Computed values

When thermal ALD of Ru on Ru(10-15) using Ru(p-cymene)(CHD) and N2H4 (doses: 10 Pa for 2 s then 100 Pa for 10 s, with 5 s purges, chd: 1,3-cyclohexadiene, cymene: p-cymene) is calculated with a mean-field microkinetic model on r²SCAN+rVV10//rev-vdW-DF2 (worse than guessing on published processes) (remark: this model missed its lab check; every site acts as a step edge in the model; the precursor already loosens a ligand as it lands; the model has no sink for the precursor's carbon, so any that stays limits growth; self-limited growth, with solid C favoured), the net GPC (Ru, 400 °C) is 13 atoms/nm².